DFT results

monoclinic ZrPtSe4 [P2/m], +3.38% shear strain between [001] and [010]
functional: PBE+D3(BJ)
remark: without LO-TO splitting
top optical phonon: 240 cm⁻¹